Within PBEsol, Ti3NbCu2 in No. 123 ((100) in-plane biaxial strain of +1.2%) is found to have an average DOS within approximately ±0.2 eV of the Fermi level of 1.472 states/eV per atom and an average in-plane stress (tensile positive) of -0.549 GPa.
Within MACE-MPA-0 (machine-learned potential), Zr3Ni3Ge2Si in No. 189 is found to have a cell volume per atom of 15.6 Å3/atom.
Mg5STe4 in No. 44 was studied in r2SCAN, where its electron effective mass equals 0.25 m_e.
Rb2SiSb2 in No. 72 ((010) in-plane biaxial strain of +0.5%) was studied in r2SCAN, where its cell volume per atom equals 39.8 Å3/atom.
Within LDA, ReRu2Sb in No. 139 is found to have an average DOS within approximately ±0.2 eV of the Fermi level of 1.103 states/eV per atom and an average Fermi velocity of 2.928 10⁵ m/s.
Zr4TiTaN6 in No. 38 ((100) in-plane biaxial strain of +1%) was studied in r2SCAN, where its a equals 5.417 angstrom, its unit-cell parameter b equals 3.141 angstrom, its c equals 16.32 angstrom, its calculated density equals 8.106 g/cc, its mean NN distance equals 2.231 angstrom and its min. Ti–1NN distance equals 2.219 angstrom.
CaRhO6Br in No. 149 was studied in PBEsol (remark: doubtful: two programs disagree under PBEsol), where its ΔEf equals -0.99 eV/atom.
Rb2NaNbO4 in No. 121 was studied in HSE06, where its cell volume per atom equals 21.2 Å3/atom.
Ge2CdBi2 in No. 139 was studied in HSE06, where its ΔEf equals 0.27 eV/atom.
Within PBEsol, MgCoPt2B in No. 123 (same cell size and shape as MgCoNi2B) (remark: doubtful: the average over energy may be far from the value at the Fermi level itself, and can even change the other way) is found to have an average DOS within approximately ±0.2 eV of the Fermi level of 0.209 states/eV per atom.
C4H6N6O3 in No. 15 (at 2 GPa) was studied in r2SCAN+D3(BJ)-ATM, where its hole conductivity effective mass (directional harmonic mean) equals 3.621 m_e.
ZrPt5Ag2 in No. 139 was studied in EAM (force field), where its Hill-averaged shear modulus GH equals 28.51 GPa, its VRH Young's modulus equals 80.66 GPa, its elastic constant C11 equals 184.4 GPa, its elastic constant C12 equals 150.4 GPa, its elastic constant C13 equals 145.5 GPa and its elastic constant C33 equals 169.9 GPa.